Ti2TaAl3 (space group Cmmm), -2.4% uniaxial strain along [100]
functional: GGA-PBEsol
reflectance at 589 nm: 51.97 %
refractive index at 589 nm: 3.135
extinction coefficient at 589 nm: 3.002
refractive index at 193 nm: 1.950
extinction coefficient at 193 nm: 2.787

Ba2CoB2O6 (space group R-3m), (0001) plane strained biaxially by +2.4%
functional: r²SCAN
remark: doubtful
energy relative to the unstrained cell: 12.54 meV/atom

MgZn5S4Te2 (space group R3)
functional: PBEsol+D3(BJ)
formation energy: -0.76 eV/atom

LiHTe (space group Pmc2_1), (100) plane strained biaxially by +1.5%
functional: BLYP
computed smallest direct gap: 1.934 eV

MnCoPd2Fe8 (space group I4mm)
functional: MACE-MPA-0 (machine-learned potential)
bulk modulus: 148 GPa

Pb5S2SeTe2 (space group I4mm), at 2 GPa
functional: r²SCAN
computed band gap: 0.55 eV

Mg2InSbO6 (space group R3)
functional: SevenNet-0+D3(BJ) (machine-learned potential)
bulk modulus: 154 GPa

cubic FeZrF6
functional: HSE
largest spin moment on one atom: 3.750 μB

NaAgC2 (space group P42/mmc)
functional: GGA-PBEsol
computed band gap: 1.47 eV

C12H12N2Te2 (space group P-1), +1.5% uniaxial strain along [001]
functional: HSE06+D3(BJ)
mean electron effective mass: 1.10 m_e

Bi2O2Te (space group I4/mmm)
functional: rMS-RPBEl
density of states within about 0.2 eV of the Fermi level: 0.059 states/eV per atom

Co4Pd (space group I4/mmm)
functional: rev-vdW-DF2
remark: doubtful: it includes the strain energy of another functional's geometry
formation energy: 0.06 eV/atom

NiCu6 (space group C2/m)
functional: LDA
density of states within about 0.2 eV of the Fermi level: 0.426 states/eV per atom

CdZn4S2Se3 (space group R3m)
functional: mBJ
mean electron effective mass: 0.22 m_e

CoNiCu3 (space group Imm2), +1.8% shear strain between [001] and [010]
functional: PET-OMat-S (machine-learned potential)
energy relative to the unstrained cell: 1.091 meV/atom
shear stress: 1.721 GPa

Sc4PtAu2Ga (space group R-3m)
functional: vdW-DF-cx
remark: doubtful: it includes the strain energy of another functional's geometry
formation energy: -0.90 eV/atom

PbPtO4 (space group I4_1md)
functional: GGA-PBEsol
formation energy: -0.73 eV/atom

Mg2HfGeO6 (space group R3), under uniaxial strain of +3.6% in the [0001] direction, other dimensions fixed
functional: HSE
computed band gap: 5.64 eV

Pb2TiO4 (space group I4/mmm), at 9 GPa
functional: rSCAN
computed smallest direct gap: 1.750 eV

ZrICl (space group C2/m)
functional: LDA
computed band gap: 0.51 eV

8H-zinc sulfide (space group P6_3mc), P63mc starting geometry
functional: HSE
lattice constant a: 3.833 Å
lattice constant c: 25.06 Å
density: 4.058 g/cm³
mean distance to the nearest neighbour: 2.348 Å
shortest distance from Zn to another atom: 2.347 Å
experiment: a = 3.82, c = 24.96 Å (8H); ZnS (wurtzite, P63mc): density = 4.1 g/cm³ (300 K)

Ca2ZrTaO6 (space group Fm-3m)
functional: r²SCAN
volume: 13.3 Å³/atom

Ti5Zn2Al (space group I4/mmm)
functional: PET-MAD-S 1.6 (machine-learned potential)
shear modulus (Hill average): 54.35 GPa
Young's modulus (Hill average): 139.4 GPa
elastic constant C11: 160.6 GPa
elastic constant C12: 71.68 GPa
elastic constant C13: 88.69 GPa
elastic constant C33: 140.8 GPa

NbPtSTe3 (space group P3m1)
functional: HSE
computed band gap: 0.00 eV